Calculated properties

Within r2SCAN meta-GGA, Ga3In5Sr2 (P-4m2, #115) is found to have a closest In–Ga contact distance of 2.64 angstrom, a Ga–Ga nearest-neighbor distance of 2.75 angstrom, an In–In nearest-neighbor distance of 2.95 angstrom and a closest Sr–In contact distance of 3.58 angstrom.

TlRbCl2F2 (Cmcm, #63) was studied in r2SCAN+rVV10, where its formation energy relative to the convex hull equals 9 meV atom⁻¹, its cohesive energy Ec equals 3.21 eV atom⁻¹, its density ρ equals 4.38 g/cm^3 and its SOC-corrected formation energy equals -1.924 eV atom⁻¹.

Within r2SCAN meta-GGA, Ga6HfSc2 (P6/mmm, #191) is found to have an absolute value of the nuclear quadrupole coupling constant of hafnium of 1218 MHz, a maximum hafnium nuclear quadrupole resonance (NQR) frequency of 261 MHz, a main component Vzz of the EFG tensor at Ga of 3.27 ×10²¹ V/m², a ηQ(Ga) of 0.10, an absolute value of the nuclear quadrupole coupling constant of gallium of 13.5 MHz and a maximum gallium nuclear quadrupole resonance (NQR) frequency of 6.78 MHz.

Sc6As5S (C2/m, #12) was studied in r2SCAN meta-GGA, where its color coordinate L* equals 69, its CIE 1976 a* coordinate equals -1, its colour coordinate b* equals 1 and its C* equals 1.

Na3GaAs2 (Ibam) was studied in r2SCAN+rVV10, where its formation energy relative to the convex hull equals 3 meV atom⁻¹, its cohesive energy Ec equals 2.64 eV atom⁻¹ and its density ρ equals 3.37 g/cm^3.

Zr4AlN2S (P-6m2, #187) was studied in r2SCAN meta-GGA, where its Al 3p PDOS per atom integrated over occupied states equals 2.2, its DOS-weighted average of E − EF over occupied Al 3p states equals -2.43 eV, its Zr 4d PDOS per atom integrated over occupied states equals 2.8, its DOS-weighted average of E − EF over occupied Zr 4d states equals -3.27 eV, its N 2p PDOS per atom integrated over occupied states equals 4.0 and its DOS-weighted average of E − EF over occupied N 2p states equals -5.53 eV.

Nb2TaTi (P4/mmm, #123) was studied in r2SCAN meta-GGA, where its V/N equals 18 A^3/atom.

Eu2O2CN2 (P-3m1, #164) was studied in HSE06 hybrid DFT, where its computed minimum vertical gap between the valence and conduction bands equals 2.73 eV.